clean W(110) surface, reaction MoF6 → MoF6* (between the inhibitors) at a full inhibitor layer of acetylacetone (enol) (bound by Hacac → C5H7O2* + ½ H2; 2.7 per nm²), 1.48 nm² cell, gas at 10 Pa
functional: transition-state theory on r2SCAN+rVV10
remark: not checked against measurements; each molecule is taken to wait as the bound ion; from a constrained structure, not a true saddle; the adsorbed precursor is ionized, so this holds only at about one per cell; the inhibitors move aside, over an unknown barrier; the product can fall back, so it assumes a further step that takes 1 s; the top may be a constrained point on the way into the layer; with estimated vibrations
log10 of the net rate per site in s⁻¹ at 250 °C, ignoring competing reactions: 3.8
log10 of the net rate per site in s⁻¹ at 400 °C, ignoring competing reactions: 2.1
log10 of the net rate per site in s⁻¹ at 550 °C, ignoring competing reactions: -0.5

low-cristobalite SiO2 (101) facet terminated by single silanols at 4.9/nm², F atom (bonded to B; F-B 1.34 Å) of intact adsorbed BF3, coverage 0.61 per nm²
functional: HSE06 ΔSCF on r2SCAN+rVV10 geometries
remark: not checked against measurements
F 1s XPS chemical shift referenced to the F atom bonded to B in the free BF3 molecule: -2.64 eV

Al at the Σ5 (210)[001] symmetric tilt grain boundary in fcc Cu, one solute atom per 0.86 nm²
functional: DFT (r2SCAN)
remark: this method missed its lab check
lowest segregation energy, referenced to a substitutional site in bulk Cu (negative values favour segregation): -0.16 eV

gas-phase dissociation AlMe3(AsH3) → AlMe2(AsH3) + CH3
functional: ωB97M-V//ωB97X-D3(BJ)
remark: not checked against measurements
BDE(0 K): 3.70 eV

α-Al2O3, point defect C_i, net spin 0 μB at charge +4 and 1 μB at charge +3, in a metastable form at charge +4
functional: DD-r2SCAN
remark: the same atoms are lower as another defect; an unsure charge correction; such values missed their lab check
energy released on relaxing charge state +4 from the equilibrium geometry of charge state +3 to its own: 2.28 eV
Huang–Rhys factor in charge state +4, starting from the geometry of charge state +3: 30
energy of the effective phonon mode at charge +4, 1D configuration coordinate for the +4/+3 transition: 72 meV
energy released on relaxing charge state +3 from the equilibrium geometry of charge state +4 to its own: 2.48 eV
Huang–Rhys factor in charge state +3, starting from the geometry of charge state +4: 30
energy of the effective phonon mode at charge +3, 1D configuration coordinate for the +4/+3 transition: 80 meV

am-InGaZnO4, O atom (bonded to 1 In, 1 Ga and 2 Zn; to 1 In and 2 Zn without the defect; 3.66 Å from the defect) at interstitial H (charge -1; as a hydroxyl; nearest metals Zn at 2.6 Å, Zn at 2.7 Å, In at 2.7 Å, Ga at 3.1 Å and Ga at 3.3 Å)
functional: HSE06 on r2SCAN geometries
remark: such values missed their lab check; a learned potential made the glass; metals trap two of the electrons, and in HSE06 such forms are almost never as stable as charge +1; includes a lasting rearrangement of the glass
electric quadrupole coupling constant C_Q of the O-17 nucleus: -2.38 MHz

t-phase ZrO2 (P42/nmc) doped with 3.12% Sc (cation-site basis) and 1.56% Cl (anion-site basis), stress-free, one quasi-random Zr31ScO63Cl cell
functional: r2SCAN+rVV10
average Bader charge of Sc: 2.07 e
average Bader charge of Zr: 2.69 e
average Bader charge of O: -1.35 e
average Bader charge of Cl: -0.70 e

dissociative electron capture by gaseous InO(OH) to form the InO⁻ anion and neutral OH
functional: r2SCAN-D4//ωB97X-D3(BJ)
remark: not checked against measurements
thermochemical onset at 0 K: 0.78 eV

indium zinc oxide (amorphous, 5 In per 1 Zn), O atom (bonded to 3 In and 1 Zn; to 4 In without the defect; 3.13 Å from the defect) at an O vacancy holding one H (charge +1; as H on metal; the missing O was bonded to 4 In; nearest metals In at 2.0 Å, In at 2.2 Å, In at 2.8 Å, In at 3.0 Å and In at 3.6 Å)
functional: DFT (r2SCAN)
remark: not checked against measurements; a learned potential made the glass; without the cell's charged background, about 0.2 eV higher per unit of positive charge; with the core hole its sign may differ
initial-state contribution to the O 1s binding energy shift from the average over O atoms in the defect-free film: -0.37 eV
initial-state O 1s core-level binding energy shift relative to the same atom in the defect-free structure: 0.01 eV

O vacancy near the Al2O3/4H-SiC(0001) interface, 2.2 Å into the amorphous Al2O3 from interface 2, the C face, (000-1), of 4H-SiC against Al2O3, at a site bonded to 3 Al, Fermi level at the VBM of 4H-SiC, against O2 molecules
functional: hybrid DFT (HSE06)
remark: one site in one model; includes a wider rearrangement of the stack; not converged with the cell's size; a lower structure may be missing; not checked against measurements
defect formation energy in charge state +2: 2.50 eV

tetragonal (P42/nmc) ZrO2 with Sr on 3.12% of the cation sites and compensating vacancies on 1.56% of the O sites, clamped to the polar phase's (001) plane at -2% biaxial strain, in its own lowest orientation, one quasi-random Zr31SrO63 cell
functional: r2SCAN+rVV10
effective coordination of Sr atoms: 6.8
average bond length lav of Sr: 2.432 Å
effective coordination of Zr atoms: 6.5
average bond length lav of Zr: 2.144 Å
effective coordination of O atoms: 3.3
average bond length lav of O: 2.147 Å

gas-phase conversion of Ir(CH2CHCH2)(CO)3 to IrI(CO)3 via protonolysis by HI with release of CH3CHCH2
functional: ωB97X-D3(BJ)
length of the first reactant's iridium–carbon bond undergoing reaction: 2.13 Å
Mayer bond order of the reacting Ir-C bond in the first reactant: 1.79
Ir partial charge in the first reactant (Hirshfeld scheme): 0.07 e
reacting H-I bond distance in reactant 2: 1.61 Å
Mayer bond order of the reacting H-I bond in the second reactant: 0.99

aqueous half-reaction [Ir(OH)4(H2O)2] + e⁻ ⇌ [Ir(OH)4(H2O)2]⁻
functional: ωB97M-V/SMD//B3LYP-D4 with 12 explicit outer waters
remark: the method's mean absolute error on like measurements is 0.19 V
standard electrode potential vs SHE: 0.45 V

rock salt Al0.67Sc0.33N with Gd on 16.7% of the cation sites, stress-free, one quasi-random Al24Sc16Gd8N48 cell
functional: r2SCAN+rVV10
crystal volume per cation-sublattice site: 21.46 Å3

isolated system of one neutral potassium atom and one neutral indium atom, lowest electronic state found
functional: scalar-relativistic r2SCAN
highest occupied one-electron energy level at an internuclear separation of 1.2 Å: -3.63 eV
highest occupied one-electron energy level at an internuclear separation of 1.3 Å: -3.51 eV
highest occupied one-electron energy level at an internuclear separation of 1.4 Å: -3.39 eV
highest occupied one-electron energy level at an internuclear separation of 1.5 Å: -3.29 eV
highest occupied one-electron energy level at an internuclear separation of 1.6 Å: -3.19 eV
highest occupied one-electron energy level at an internuclear separation of 1.8 Å: -3.04 eV

chlorine-terminated m-HfO2(-111) with a Cl surface density of 9.2 nm⁻², ligand transfer Cl* + CH3COOH → CH3COO* + HCl, which hands CH3COO to a top Hf atom (originally bonded to 4 O and 3 Cl), 1.31 nm² cell
functional: RPBE//r2SCAN+rVV10
remark: r2SCAN+rVV10 missed its lab check on barriers; includes the strain of a crowded layer
activation barrier relative to the adsorbed state: 0.83 eV
transition-state energy relative to the separated reactants: 1.17 eV
effective activation energy Ea,eff (largest uphill climb from any state to a later one, desorption included): 1.17 eV